formula; space group; system; theory; result
CuGaTe4Zn2; No. 31; -; r²SCAN; E_form -0.44 eV per atom
AlNaSi; No. 129; (001) slab; r²SCAN; r2SCAN E_ads(H2O, molecular) -0.55 eV